DFT results

With optB88-vdW, we obtain for the (110) F6Rb2Si surface (space group Fm-3m) (slab thickness = 11.9 Å) (remark: doubtful: it includes the strain energy of another functional's geometry) a specific surface energy of 0.36 J/m^2.
With TM, we obtain for a neutral Al-on-Pu antisite in PuAl2 (space group Fd-3m) (24-atom cell) (remark: doubtful: the moment doesn't fit the electron count, so bands are partly filled on this k-mesh) a total spin moment ms of the cell of 36.84 Bohr magnetons and a maximum site-projected spin moment of 5.111 Bohr magnetons.
Calculations on the (11-20) C2NbTa2W surface (space group P3m1) (slab thickness = 9.3 Å) with LDA (remark: doubtful: it includes the strain energy of another functional's geometry) yield a specific surface energy of 3.82 J/m^2.
Calculations on a V_{Pt}× center in Al2CuPt (space group Fm-3m) (32-atom supercell) with LDA yield a DOS within ~0.4 eV of EF of 0.235 states/eV per atom.
With HSE06, we obtain for a V_{Fe}× center in BaFeLa2S5 (space group I4/mcm) (pure-element reservoirs, 36-atom supercell) (remark: doubtful: it includes the strain energy of another functional's geometry) an energy of formation of 2.12 eV.
Calculations on Au7Pd4 (space group P-1) with PBEsol yield an atomic volume of 16.0 Å3/atom.
With HSE06, we obtain for Bi3SSb2 (space group C2/m) a calculated electronic band gap of 0.00 eV.
Calculations on the (100) Co3FeSc4 surface (space group I4/mmm) (slab thickness = 4.3 Å) with r2SCAN+rVV10 yield a work function of 3.48 eV.
Calculations on a two-dimensional structure of C3N2H4I (space group C2/m) (2L) with HSEsol yield an average electron effective mass of 4.85 m₀.
With r2SCAN, we obtain for an In_{Zn} center in a sheet of S2SnZn (1-in-8 replacement) (remark: doubtful) an electron affinity of 4.64 eV.
With HSE06, we obtain for Mg2MnS6Sc2 (space group C2/m) a smallest interatomic separation of 2.511 Å.
With PBEsol, we obtain for AuIr13Rh2 (space group Pmma) (middle pair) (remark: doubtful) a pair interaction energy E_int (negative values indicate attraction) of -0.032 eV.